Within PBEsol, Si: the Si(001) surface with 3 Al and 1 O added, structure 3eed07 is found to have a relative energy (starting structure = 0) of -0.60 eV.